DFT results

At the ωB97M-V//r²SCAN+rVV10 level, the reaction O-H* + IMe → O* and (IMe·H)* (IMe = 1,3-dimethylimidazol-2-ylidene) on methylated amorphous SiO2 (a model of SiOCH), with 2.8 Si-CH3 and 1.4 OH per nm² (1.45 nm² cell) (remark: r2SCAN+rVV10 missed its lab check on barriers; one patch of a glass that a learned potential made; the slab may have a lower form) shows an activation energy Ea referenced to the adsorbed state of 0.04 eV and an energy of the transition state with respect to the separated reactants of -1.15 eV.

At the r²SCAN+rVV10 level, the reaction SiHCl3(g) → SiCl3* + H* (dissociative adsorption) at two neighbouring top atoms (bare Si and bare Si) on otherwise hydrogen-covered silicon (111) surface (1.15 nm² slab cell) (remark: this method missed its lab check on barriers) shows an Ea (relative to the adsorbed state) of 0.21 eV, an ETS − E(separated reactants) of -0.12 eV, an energy barrier of the reverse step of 2.46 eV and an overall energy barrier (largest rise from any state to a later one) of 0.21 eV.

At the RPBE//r²SCAN+rVV10 level, the reaction SnH4(g) + H* → SnH3* + H2(g) (exchange with a surface group; the two bonds swap partners) at a surface Ge atom next to Ge on H-covered Si(001)-2×1 (2.36 nm² cell) (remark: not checked against measurements) shows an Ea (relative to the adsorbed state) of 1.66 eV, an ETS − E(separated reactants) of 1.87 eV, an Ea,rev (from adsorbed products) of 2.13 eV and an overall reaction barrier, maximum energy rise from any state to a subsequent state, including product desorption of 1.87 eV.

According to r²SCAN+rVV10, the reaction NH2* + H2S → SH* + NH3 (surface group's replacement) on β-Si3N4(10-10) terminated with 4.5 NH2 and 4.5 NH groups per nm² (1.32 nm² slab cell) (remark: not checked against measurements) has a transition-state energy relative to an intermediate of 0.98 eV, an ETS − E(separated reactants) of 0.47 eV, an Ea,rev (from adsorbed products) of 0.67 eV and an overall reaction barrier, maximum energy rise from any state to a subsequent state, including product desorption of 0.98 eV.